Calculated properties

According to r2SCAN meta-GGA, monoclinic BaRh₂Si₉(021) surface in C2/c (terminated by Si over BaRh) has a work function Φ of 3.8 eV.

According to r²SCAN+rVV10 with HSE06 band edges, selenium on the cadmium site in orthorhombic ordered Hg₀.₂₅Cd₀.₇₅Se in Pmn2₁ (2a site at (0, 0.83, 0.5)) has a number of unpaired electrons (q = +2) of 0.00, a number of unpaired electrons (q = +1) of 1 and a number of unpaired electrons (q = 0) of 0.00.

At the HSE06 hybrid DFT level, Rh on Sb's site in Sr2RhSbO6 in P21/c (remark: further charges may be stable) shows a (0/−1) defect level above the top of the valence band of 0.50 eV, a (0/−1) defect level below the bottom of the conduction band of 1.53 eV, a (−1/−2) defect level above the top of the valence band of 1.37 eV and a (−1/−2) defect level below the bottom of the conduction band of 0.66 eV.

According to r²SCAN+rVV10, monoclinic C₁₄H₁₀Br₂Cu₂N₄ in P2₁/c has a bulk interlayer spacing of 6.24 angstrom and a shortest interlayer contact of 2.64 angstrom.

At the r²SCAN+rVV10 with HSE06 band edges level, the zinc interstitial in 2H-WSe₂ (at the chemical potential limit most favorable to the defect) (remark: further charges may be stable) shows a defect formation energy at mid-gap of 2.84 eV.

According to DD-RSH-CAM, Si on B's site in ZnTi(BO3)2 in P21/c (remark: further charges may be stable) has a (+1/0) defect level above the top of the valence band of 3.91 eV and a (+1/0) defect level below the bottom of the conduction band of 2.05 eV.

According to r2SCAN meta-GGA, a neutral vacant rhodium site in trigonal Ac₃Al₂RhO₉ in P3̄m1 (Rh-rich growth conditions) has an E_f of 2.3 eV.

According to r²SCAN+rVV10 with HSE06 band edges, carbon at the antimony position in orthorhombic BaCaMgSbP in Cmc2₁ (remark: further charges may be stable) has a (+2/0) defect level above the top of the valence band of 0.12 eV, a (+2/0) defect level below the bottom of the conduction band of 1.18 eV, a (0/−1) defect level above the top of the valence band of 0.78 eV and a (0/−1) defect level below the bottom of the conduction band of 0.52 eV.

According to r2SCAN meta-GGA, orthorhombic ordered ScSe₀.₂S₀.₈(001) surface in Immm (terminated by a half-occupied layer of ScSe over S) has a work function Φ of 2.9 eV.

According to r2SCAN meta-GGA, the (001) surface of BaFe2P2 in I4/mmm (ending in half a plane of Ba over P) has a sphere-integrated magnetisation of the outermost iron atoms of 2.59 μ_B.

According to HSE06 hybrid DFT, a defect pair of a native nitrogen interstitial and the hydrogen interstitial in wurtzite AlN (remark: H_i–N_i(-4) may not be converged) has a complex binding energy (energy cost of separating the pair) for Hᵢ⁻¹ + Nᵢ⁻³ -> (Hᵢ–Nᵢ)⁻⁴ of -0.79 eV.

According to r²SCAN+U, rhodonite (MnSiO₃) has an E_hull of 0.0 meV/atom and a density of 3.74 g/cm³. As measured, it has a density of 3.7 g/cm³ (rhodonite).

According to r²SCAN with HSE06 band edges, a native beryllium interstitial in tetragonal SrBe₂N₂ in I4/mcm (remark: further charges may be stable) has a PL FWHM (300 K, hole capture, initial charge +1) of 0.49 eV.

At the DD-RSH-CAM level, a vacant sulfur site in orthorhombic Ba₂TiS₄ in Pnma (Wyckoff position 8d at (0.17, 0.51, 0.65)) (remark: further charges may be stable; From another starting structure this defect rearranged the whole cell, so a lower form exists, its energies are upper limits, and its levels may be wrong) shows a (+2/+1) defect level above the top of the valence band of 0.65 eV, a (+2/+1) defect level below the bottom of the conduction band of 2.93 eV, a (+1/0) defect level above the top of the valence band of 3.20 eV and a (+1/0) defect level below the bottom of the conduction band of 0.38 eV.

At the HSE06 hybrid DFT level, gadolinium at the molybdenum position in 2H-MoS₂ (remark: further charges may be stable; 4f levels left out) shows a (0/−1) defect level above the top of the valence band of 0.10 eV and a (0/−1) defect level below the bottom of the conduction band of 1.35 eV.

At the r2SCAN meta-GGA level, HfTa3C4 in Pm-3m shows a first-neighbor distance r(Hf–C) of 2.25 angstrom and a first-neighbor distance r(Ta–C) of 2.25 angstrom.

At the r²SCAN with HSE06 band edges level, a vacant barium site in tetragonal BaPt₂S₃ in P4₁2₁2 (at the chemical potential limit most favorable to the defect) (remark: further charges may be stable) shows a defect formation energy at mid-gap of 0.62 eV.

According to r2SCAN meta-GGA, monoclinic Tb₃Si₂S₈I(001) surface in C2/c (terminated by Si over S) (remark: 4f levels left out) has an isotropic part of the surface stress tensor (positive for tension) of 0.6 N/m.

According to r2SCAN meta-GGA, orthorhombic Cu₂ZrF₈(011) surface in I222 (terminated by F over CuF, from the bulk band edges) has an ionization potential (IP) of 8.2 eV.

According to r²SCAN+rVV10, the (001) surface of BaLaBi2S6 in P21/c (ending in Bi (out of BiS) over S, S (out of BiS), Ba, S, LaS, S, Bi, S, S, Bi, S, LaS, S, Ba and BiS) has an isotropic part of the surface stress tensor (positive for tension) of 0.7 N/m.

According to r2SCAN meta-GGA, the (100) facet of monoclinic SnO(SO₄) in C2/c (terminated by O over O and SnOS, from the bulk band edges) has an ionization potential (IP) of 8.8 eV.

According to r²SCAN+rVV10, a neutral vacant indium site in orthorhombic In₄Te₃ in Pnnm (4g (0.11, 0.43, 0), indium-rich growth) has an E_f of 0.4 eV.

At the r²SCAN with HSE06 band edges level, silicon at the boron position in rhombohedral NaBS₂ in R3̄c shows a number of unpaired electrons (q = +1) of 0.00, a number of unpaired electrons (q = 0) of 1 and a number of unpaired electrons (q = -1) of 0.00.

According to HSE06 hybrid DFT, a defect pair of strontium at the hafnium position and magnesium at the hafnium position in ferroelectric orthorhombic HfO₂ (remark: the host may rearrange around Mg_Hf–Sr_Hf(-2)) has a metastable (−1/−2) defect level above the top of the valence band of 1.11 eV, a metastable (−1/−2) defect level below the bottom of the conduction band of 4.98 eV, a metastable (−2/−3) defect level above the top of the valence band of 2.24 eV and a metastable (−2/−3) defect level below the bottom of the conduction band of 3.84 eV.

At the HSE06 hybrid DFT level, a random alloy of Pb0.733La0.267S in Fm-3m (remark: The cell didn't keep the structure that is given, since its atoms lie 0.37 Å (rms) from their sites and it was strained by 5%, so its values are those of a distorted form) shows a theoretical energy band gap of 0.4 eV.

According to DD-RSH-CAM, selenium on the cadmium site in wurtzite CdSe in P6₃mc (remark: further charges may be stable) has a zero-phonon energy for electron capture at a centre of charge +1 of 1.38 eV, a reorganisation energy λ for electron capture by a centre of charge +1 of 0.61 eV, a mean phonon energy ħω for electron capture at q = +1 of 20 meV, a lower limit on the Huang–Rhys factor for electron capture by a center of charge +1 of 29.8, a classical barrier for electron capture by multiphonon emission at a center of charge +1 of 0.25 eV and a peak emission energy Eem for electron capture at charge +1 (if radiative) of 0.78 eV.

According to r2SCAN meta-GGA, the (110) surface of SrP3 in C2/m (ending in Sr over P) has an isotropic part of the surface stress tensor (positive for tension) of 0.6 N/m.

At the r2SCAN meta-GGA level, tetragonal CaCuAuSi₂(101) surface in I4̄m2 (terminated by a half-occupied layer of Ca over Cu and, on the other side, terminated by a half-occupied layer of Ca over Au) shows an average surface energy of 1.13 J m⁻² and an average isotropic surface stress (positive = tensile) of 0.4 N/m.

According to r2SCAN meta-GGA, the (110) surface of BaLa4Cu4FeO13 in P4/m (ending in BaFeO over O and, on the other side, ending in O over LaO) has an average surface energy of 1.20 J m⁻² and an average isotropic surface stress (positive = tensile) of 1.0 N/m.

At the DD-RSH-CAM level, magnesium at the aluminum position in rhombohedral ordered Ga₁.₅Al₀.₅O₃ in R3̄ shows a zero-phonon energy for electron capture at a centre of charge 0 of 4.88 eV, a reorganisation energy λ for electron capture by a centre of charge 0 of 1.71 eV, a mean phonon energy ħω for electron capture at q = 0 of 55 meV, a lower limit on the Huang–Rhys factor for electron capture by a center of charge 0 of 30.9, a classical barrier for electron capture by multiphonon emission at a center of charge 0 of 1.47 eV and a peak emission energy Eem for electron capture at charge 0 (if radiative) of 3.17 eV.

At the r2SCAN meta-GGA level, a neutral vacant boron site in orthorhombic Mo₂BC in Cmcm (B-rich growth conditions) shows an unrelaxed formation energy E_f of 1.12 eV and a total magnetic moment change ΔM of 0.0 μ_B.

According to r²SCAN with HSE06 band edges, a native oxygen interstitial in tetragonal BaCu₂O₂ in I4₁/amd (remark: further charges may be stable) has a number of unpaired electrons (q = 0) of 0.00, a number of unpaired electrons (q = -1) of 1 and a number of unpaired electrons (q = -2) of 0.00.